Calculated properties

HSEsol gives Sn4S5Se3 [#6] (Pm site ordering, fraction of unlike pairs = 54%) (remark: doubtful: it includes the strain energy of another functional's geometry) a configurational energy relative to the ordered Pm structure containing 50% unlike pairs of 1.148 meV per atom.

PET-OMat-S (machine-learned potential) gives SnMgLi2Y2 [#187] (remark: without LO-TO splitting) a highest Γ-point phonon frequency of 365 1/cm.

GGA-PBE gives a sheet of HfTe2 an E_vac − EF of 4.38 eV.

MACE-MPA-0 (machine-learned potential) gives AlGaAg2O4 [#187] a V/N of 12.0 A^3/atom.

GGA-PBEsol predicts that CrV [#221] has a bulk modulus of 241 GPa.

GGA-PBEsol predicts that GaInNAs [#156] (+1% equibiaxial strain in (0001)) has a unit cell dimension a of 3.794 Å, a c-axis lattice parameter of 18.39 Å, a crystal density of 5.941 g cm⁻³, a mean nearest-neighbour (NN) spacing of 2.204 Å, a minimum first-shell coordination distance d_min of Ga of 1.918 Å and a maximum first-shell bond length around gallium of 2.444 Å.

MACE-MPA-0 (machine-learned potential) predicts that MgLu2Ta [Fm-3m] has a frequency of the lowest Γ-point optical mode (negative values denote imaginary frequencies) of 66.07 1/cm.

GGA-PBEsol gives AlInZn3O6 [#160] (uniaxial strain ε = -1.2% along [1-100]) a V/N of 11.4 A^3/atom.

mBJ predicts that Al3InP2As2 [#25] (ε_biax = +3% in the (010) plane, all other strains zero) has an average electron effective mass of 0.35 m_0.

LAK gives Sn4Pb2Se3Te3 [#10] (-3.6% equibiaxial strain in (001)) a V/N of 31.5 A^3/atom.

MACE-MPA-0 (machine-learned potential) gives NdNaO2 [#141] (at the lattice parameters of NaGdO2) a frequency of the lowest Γ-point optical mode (negative values denote imaginary frequencies) of 81.36 1/cm.

As measured, Al0.5In0.5P (alloy, F-43m) has a smallest direct gap of 2.61 eV (film, 6e+17 carriers per cm³, p-type cladding layer in laser structure, photoreflectance). GGA-PBEsol gives AlInP2 [#156] (+2% equibiaxial strain in (11-20)) a calculated bandgap of 1.16 eV.

GGA-PBEsol gives PbSr2O4 [#55] an average electron effective mass of 0.36 m_0.

WC predicts that GaBaGeH [#156] (+4.5% equibiaxial strain in (11-20)) has a ΔE vs. the undeformed cell of 24.46 meV per atom and an average in-plane stress (σxx + σyy)/2 (tensile > 0) of 3.885 GPa.

rigid-ion Morse (force field) gives TiZrBa2O6 [#99] (+1.5% equibiaxial strain in (110)) (remark: doubtful) a ΔE vs. the undeformed cell of 6.334 meV per atom and an average in-plane stress (σxx + σyy)/2 (tensile > 0) of 4.761 GPa.

GGA-PBEsol gives GeSi5N8 [R-3m] (remark: doubtful) a hole eff. mass (directional harmonic avg.) of 0.975 m_0.